With PBEsol ΔSCF on r²SCAN+rVV10 geometries, we obtain for an S atom (in C2H6OSSb; bonded to H and Sb) of the adsorbed product of the step O-Sb(OEt)2* + H2S → O-Sb(OEt)(SH)* + EtOH (earlier: Sb(OEt)3 binds at O-H and loses OEt as EtOH) on α-cristobalite SiO2(101) with 4.9 single silanols per nm² (coverage 0.61 per nm²) (remark: its lab check passed, but had no case like this; the product may have lower forms; less sure, as electrons probably drifted into a level that the hole pulls down) a core-level S 2p3/2 binding energy (from the vacuum level of the adsorbate-free surface, calibrated to one measured line) of 168.34 eV.